Calculated properties

Nb-W-Mo compound Nb3WMo2 in Imma, No. 74; SG4; DOS near E_F (about ±0.4 eV): 0.708 states/eV per atom
Sr-Ag compound Sr2Ag in I4/mcm, No. 140, (101) face, 13.2 Å thick layer; HSE12s; calculated VBM–CBM gap: 0.0 eV
TlNi3O6 (thallium nickel oxide) in C2/m, No. 12, (010) face, 12.7 Å thick layer; DFT-PBEsol; WF: 5.5 eV
BaGeOsO6 in P312, No. 149; DFT-r2SCAN; E_form: -1.9 eV/atom
K2AlF6 (potassium aluminum fluoride) in P-3m1, No. 164, (10-10) face, 9.7 Å thick layer; r²SCAN+D3(BJ)-ATM; WF: 7.7 eV
SrPdP (strontium palladium phosphide) in P-6m2, No. 187, (11-20) face, 6.1 Å thick layer; MS-PBEl (remark: doubtful: it includes the strain energy of another functional's geometry); surface energy σ: 1.0 J m⁻²
Ga4AlAs5 (gallium aluminum arsenide) in Cm, No. 8, (010) face, 6.0 Å thick layer; r²SCAN+D3(BJ); electron affinity (EA): 4.8 eV
Ba-Sr-Pd compound Ba2Sr3Pd in Immm, No. 71; PET-OMAD-S (machine-learned potential); average volume per atom: 47 Å3/atom
Au4C6Se3S3 in P1, No. 1; SOGGA (remark: doubtful: it includes the strain energy of another functional's geometry); E_form: 0.2 eV/atom
WMoS3Se in Pmn2_1, No. 31; r²SCAN+D3(BJ); electron effective mass: 0.68 m0
VOF3, atomically thin sheet; HISS; calculated widest gap in the density of states around E_F: 6.684 eV; calculated energy gap between occupied and unoccupied states: 6.684 eV
Ba-Mg-Zn compound BaMg6Zn4 in P-6m2, No. 187, neutral v_{Zn} center (8-fold site), 33-atom host supercell; DFT-PBEsol; DOS near E_F (about ±0.4 eV): 0.445 states/eV per atom
La2Rh3PtP4 (lanthanum rhodium platinum phosphide) in C222, No. 21, neutral C_{i} center, 30-atom host supercell; DFT-r2SCAN; DOS near E_F (about ±0.4 eV): 0.368 states/eV per atom
Mg5VO6 (magnesium vanadium oxide) in C2/m, No. 12, (010) face, 9.0 Å thick layer; DFT-PBEsol (remark: doubtful); net magnetic moment μ: 0.2 Bohr magnetons per atom
Fe2PdAl2B2 in Cmmm, (100) surface, 4.3 Å film; DFT-HSE06; WF: 4.4 eV
Ca2Pt3ZnSi4 in P-4m2, neutral Si vacancy (site 3 of 3), 40-atom cell; HSEsol; DOS near E_F (about ±0.4 eV): 0.303 states/eV per atom